Calculations on cleavage through a sheet of interstitial H in the (110) plane of InP [F-43m] (2.03 H per nm² or 1 per 2 primitive cells of the plane, neutral cell, cut between atomic planes 2.09 Å apart, with In and P outermost on both sides) with r²SCAN+rVV10 on r²SCAN geometries (remark: not checked against measurements) yield a change in the relaxed work of separation per H atom (its segregation energy from the crystal to the new surface, negative if it embrittles) of -1.41 eV, a relative change in the relaxed work of separation (from the pure crystal's) of -27.2 % and a relaxed work of separation (both faces together) of 1.223 J/m². Calculations on CH3CHI adsorbed on Pt(111) with r²SCAN+rVV10//rev-vdW-DF2 (remark: the same calculation in rev-vdW-DF2 missed its lab check) yield a formation energy (against CH4(g), HI(g) and H2(g)) of 0.08 eV. With LAK on r²SCAN geometries, we obtain for an O atom (bonded to 1 In, 1 Ga and 1 Zn; 3.76 Å from the defect) at an O vacancy (charge +2; the missing O was bonded to 1 In, 2 Ga and 1 Zn; nearest metals In at 2.1 Å, Zn at 2.3 Å, Ga at 2.4 Å, Ga at 2.4 Å and In at 2.8 Å) in amorphous phase of In-Ga-Zn-O with 1:3:2 cation stoichiometry (remark: such values missed their lab check; a learned potential made the glass) a quadrupole coupling C_Q of ¹⁷O of 4.27 MHz. With rev-vdW-DF2, we obtain for MoF6(ads) on F-precovered Mo(321) with an F areal density of 10.8 × 10^14 cm⁻² (1.11 nm² cell) (remark: it may split as it lands) a net Bader charge on the adsorbate of -0.79 e, a work function change on adsorption of 0.73 eV and a highest harmonic wavenumber of the adsorbate of 704 cm-1.